{"compound": "orthorhombic ErCuS2", "space_group": "Pnma", "system": "sulfur monovacancy, 4c position, (x, y, z) = (0.3, 0.25, 0.26), growth chemical potentials minimizing the defect's E_form", "method": "r2SCAN with HSE06 band edges", "remark": "further charges may be stable", "ΔH_f (E_F = E_VBM + E_g/2) [eV]": 3.30}
{"compound": "orthorhombic CsOH", "space_group": "Pnma", "system": "substitutional potassium impurity at the cesium site, under the most favorable growth conditions for the defect", "method": "r2SCAN with HSE06 band edges", "ΔH_f (E_F = E_VBM + E_g/2) [eV]": 0.23}
{"compound": "trigonal CaTiTeO6", "space_group": "P312", "system": "substitutional fluorine impurity at the oxygen site, under the most favorable growth conditions for the defect", "method": "r2SCAN with HSE06 band edges", "ΔH_f (E_F = E_VBM + E_g/2) [eV]": 0.32}
{"compound": "24R-SiC", "space_group": "R3m", "system": "B on Si's site, site 3a at 0 0 0.71, in the growth that favours it most", "method": "r2SCAN with HSE06 band edges", "remark": "further charges may be stable", "ΔH_f (E_F = E_VBM + E_g/2) [eV]": 1.69}